* K$_{2}$SrTa$_{2}$O$_{7}$ [I4/mmm]: SevenNet-0 (machine-learned potential) formation enthalpy -2.79 eV atom⁻¹
* YbMn$_{2}$Pb$_{2}$ [I4/mmm]: MACE-MPA-0 (machine-learned potential) (remark: not the ground state) formation enthalpy 0.13 eV atom⁻¹
* Al$_{3}$InS$_{4}$F$_{4}$ [P3m1]: r2SCAN+D3(BJ) formation enthalpy -2.06 eV atom⁻¹
* LiLuNiPb [F-43m]: r2SCAN formation enthalpy -0.43 eV atom⁻¹